Simulation summary

formula & space group & case & theory & remark & surface energy γ [J/m^2] \\
\hline
(110)-oriented gamma-CuCl surface & - & slab thickness = 13.1 Å & DFT (PBE) & doubtful: it includes the strain energy of another functional's geometry & -0.2 \\
(010)-oriented orthorhombic InGaAlAs$_3$ surface & Imm2, orthorhombic & slab thickness = 6.2 Å & PET-OMAD-S (machine-learned potential) & - & 0.7 \\
beta-Hg & I4/mmm & (001) surface, 13.3 Å film & PET-OMAD-S (machine-learned potential) & doubtful & 0.4 \\
(11$\bar{2}$0)-oriented rhombohedral ordered PbSe$_{0.8}$Te$_{0.2}$ surface & R$\bar{3}$m, rhombohedral & slab thickness = 4.4 Å & DFT-LDA & doubtful: it includes the strain energy of another functional's geometry & 0.3 \\
(11$\bar{2}$0)-oriented trigonal In$_2$GaP$_3$ surface & P3m1, trigonal & slab thickness = 8.1 Å & optB88-vdW & doubtful: it includes the strain energy of another functional's geometry & 0.7 \\
AuTl2 & I4/mcm & (101) surface, 4.4 Å film & DFT (PBEsol) & - & 0.5 \\
Pt2Ge3 & Pnma & (100) surface, 8.2 Å film & PW91 & doubtful: it includes the strain energy of another functional's geometry & 1.5 \\
(010)-oriented monoclinic LiPbOI surface & C2/m, monoclinic & slab thickness = 8.1 Å & MACE-MPA-0 (machine-learned potential) & - & 0.2 \\
(110)-oriented tetragonal YScN$_2$ surface & P4/mmm, tetragonal & slab thickness = 21.3 Å & PW91 & doubtful: it includes the strain energy of another functional's geometry & 0.9 \\
(110)-oriented tetragonal CdSnS$_2$ surface & P4/mmm, tetragonal & slab thickness = 11.1 Å & DFT (PBE) & doubtful: it includes the strain energy of another functional's geometry & 0.1 \\
NiAu & C2/m & (001) surface, 4.3 Å film & vdW-DF-C09 & doubtful: it includes the strain energy of another functional's geometry & 2.1 \\
(100)-oriented monoclinic OsRuAl$_4$ surface & C2/m, monoclinic & slab thickness = 4.2 Å & PET-MAD-S 1.6+D3(BJ) (machine-learned potential) & - & 2.1 \\
ScHfSi & P63/mmc & (11-20) surface, 4.7 Å film & PET-OMAD-S (machine-learned potential) & - & 1.3 \\
(010)-oriented orthorhombic SnS surface & Pnma, orthorhombic & slab thickness = 4.0 Å & DFT (PBE) & - & 0.2 \\
LiCuClBr & P3m1 & (11-20) surface, 5.8 Å film & PET-MAD-S 1.6 (machine-learned potential) & - & 0.1 \\
(11$\bar{2}$0)-oriented trigonal In$_2$NAs surface & P3m1, trigonal & slab thickness = 7.7 Å & r2SCAN meta-GGA & - & 0.3 \\